Simulation summary

When L21 FeRu$_{2}$Si is calculated with DFT-r2SCAN, the largest local moment is 3.21 μB, the μ_0M_s is 0.94 T, the magnitude of the spin polarization at the Fermi level is 80 % and the energy change from FM to the most stable non-FM ordering is 107 meV per magnetic atom. When it is measured, the ordered moment is 3.7 μB (Heusler, L21/B2, for Fe, 4.2 K). When a (0001) slab of OsRu$_{3}$Si$_{4}$ (space group R3, #146) is calculated with DFT-r2SCAN (remark: may be polar), the γ$_{surf}$ is 2.56 J/m^2. When GeHgK$_{2}$Te$_{4}$ (space group I$\bar{4}$2m, #121) is calculated with DFT-HSE06, the calculated direct band gap is 1.19 eV. When the (021) surface of TaIrAl (space group Cmcm) is calculated with DFT-r2SCAN, the γ$_{surf}$ is 2.36 J/m^2. When the (001) surface of MnFe6Co2 (space group C2/m) is calculated with DFT-r2SCAN, the γ$_{surf}$ is 2.57 J/m^2. When a (210) slab of AlCsHgTe$_{3}$ (space group P2$_{1}$/c, #14) is calculated with DFT-r2SCAN, the γ$_{surf}$ is 0.10 J/m^2. When Be$_{3}$Hf$_{2}$O$_{7}$ (space group P$\bar{4}$2$_{1}$m, #113) is calculated with DFT-r2SCAN, the calculated electronic band gap is 4.47 eV. We ran DFT-r2SCAN on a (20$\bar{2}$1) slab of B$_{5}$BeZr$_{3}$ (space group P$\bar{6}$2m, #189) and found that its work function φ is 3.76 eV. We ran r2SCAN, on the structure from r2SCAN on LiBO2 (space group P21) and found that its ion-clamped dielectric constant from the r2SCAN meta-GGA is 2.48. When alpha-O$_{8}$W$_{2}$Zr is calculated with DFT-r2SCAN, the electronic contribution to the dielectric constant is 3.38, the min ω$_{opt}$(Γ) is 39 1/cm and the ω$_{max}$(Γ) with LO–TO splitting is 1036 1/cm. When Sr2HfO4 (space group P42/ncm) is calculated with DFT-r2SCAN, the mean atomic volume is 15.2 Å3/atom. We ran r2SCAN+rVV10 on Al$_{2}$GaP$_{3}$ (space group R3m, #160) and found that its D$_{calc}$ is 2.95 g/cm³, its decomposition energy (negative if stable) is 5 meV atom⁻¹ and its crystal binding energy relative to isolated atoms is 4.18 eV atom⁻¹. We ran r2SCAN+DMFT at 600 K with a fixed double counting, paramagnetic, from the conductivity under 0.5 eV on orthorhombic ErCoB4 (space group Cmmm) (double counting: fixed, bands: r2scan, kelvin: 600, wavelength: 5000) and found that its plasma energy from the DMFT conductivity integrated up to 0.5 eV is 3.45 eV. We ran DFT-r2SCAN on the (11-20) surface of Ga9Al3O17 (space group R3m) and found that its γ$_{surf}$ is 1.43 J/m^2. When BaCu$_{2}$O$_{4}$ (space group C2/m, #12) (temperature: 300) is calculated with r2SCAN+U, the κ$_{L}$ along c at room temperature (r2SCAN+U, phonon BTE) is 2.98 W m⁻¹ K⁻¹. When La$_{4}$O$_{12}$Ti$_{3}$ (space group R$\bar{3}$, #148) is calculated with r2SCAN, quasi-harmonic to first order, the α$_{V}$/3 at room temperature (r2SCAN) is 10.5 ppm/K, the r²SCAN mean coefficient of linear thermal expansion (CLTE) between 300 and 1000 K is 11.6 ppm/K, the thermodynamic Gruneisen parameter γ$_{th}$ at room temperature from the r2SCAN meta-GGA is 1.86 and the thermal pressure coefficient αK_T at room temperature calculated with r²SCAN is 4.98 MPa/K. When Mg$_{4}$N$_{6}$O$_{6}$Si$_{6}$Te (space group P$\bar{4}$3m, #215) is calculated with DFT-r2SCAN, the formation energy from the elements is -1.99 eV atom⁻¹. When CdO$_{2}$Sr (space group R$\bar{3}$m, #166) is calculated with an optimally tuned hybrid (PBE-based, with a spin-orbit correction), the calculated difference between the minimum direct gap and the fundamental gap with the optimally tuned hybrid functional is 0.46 eV. When Be$_{3}$O$_{4}$Sr (space group P$\bar{6}$2c, #190) is calculated with DFT-r2SCAN (remark: without LO-TO splitting), the highest Γ-point phonon frequency is 1004 1/cm. When As$_{2}$GePb (space group I$\bar{4}$2d, #122) is calculated with HSE06+D3, the calculated electronic band gap is 0.00 eV. When the (110) surface of NbMo (space group Pm-3m) is calculated with DFT-r2SCAN, the γ$_{surf}$ is 2.76 J/m^2. We ran DFT-r2SCAN on HfLa$_{2}$N$_{2}$O$_{4}$Ti (space group P2$_{1}$, #4) and found that its formation energy from the elements is -3.04 eV atom⁻¹. We ran DFT-r2SCAN on MgSiTeO6 (space group P42nm) and found that its mean atomic volume is 9.7 Å3/atom. When Li$_{2}$MgS$_{2}$ (space group P$\bar{3}$m1, #164) is calculated with DFT-HSE06, the calculated direct band gap is 4.88 eV, the D$_{calc}$ is 2.13 g/cm³ and the decomposition energy (negative if stable) is 20 meV atom⁻¹. We ran r2SCAN+rVV10 on rhombohedral Sb$_{2}$Se$_{3}$ and found that its calculated direct band gap is 0.15 eV. In experiments on Sb2Se3 (orthorhombic, Pnma), the smallest direct gap is 1.17 eV (298 K). When MgO$_{6}$SrTe$_{2}$ (space group Pnma, #62) (temperature: 300) is calculated with DFT-r2SCAN, the phonon thermal conductivity along the c axis at room temperature from r2SCAN Boltzmann transport calculations is 0.64 W m⁻¹ K⁻¹. When π-BErO$_{3}$ is calculated with DFT-r2SCAN, the bulk modulus is 188 GPa. We ran DFT-r2SCAN on a (10$\bar{1}$0) slab of CNNb$_{2}$ (space group P6$_{3}$/mmc, #194) and found that its γ$_{surf}$ is 2.02 J/m^2. We ran DFT-r2SCAN on AgBa$_{3}$Bi$_{4}$O$_{12}$ (space group I4/mmm, #139) and found that its minimum plasma energy over polarizations is 3.21 eV, its ratio of the second-largest to the largest principal plasma energy is 1, its flat-surface solar absorptance is 67 %, its visible light transmittance of a film 10 nm thick is 84 %, its Q$_{LSP}$ (−ε′/ε″) at 633 nm is 0.00 and its optical reflectance for 633 nm light is 6 %. We ran DFT-r2SCAN on LaSi$_{2}$Zn$_{2}$ (space group I4/mmm, #139) and found that its ω$_{log}$ (r2SCAN) is 15.1 meV, its clean-limit London penetration depth is 46 nm, its ξ$_{clean}$ (r²SCAN) is 631 nm, its relative spread of the superconducting gap Δ$_{k}$ across the Fermi surface in r2SCAN is 64 % and its r2SCAN product λ⟨ω²⟩ of EPC constant and mean square phonon frequency is 223 meV². When Ag$_{6}$Al$_{4}$Ge$_{2}$O$_{12}$Sr (space group Cm, #8) is calculated with r2SCAN, for the best-conducting or the mean polarisation, the threshold energy for interband transitions to give ε″ = 1 (most conductive or averaged polarisation) is 3.74 eV and the energy of the lowest-lying plasmon mode for the most conducting or the mean polarization is 2.18 eV. We ran DFT-r2SCAN on BiInSe$_{2}$ (space group R$\bar{3}$m, #166) and found that its modulus of elasticity in shear is 22 GPa and its Young's modulus is 56 GPa.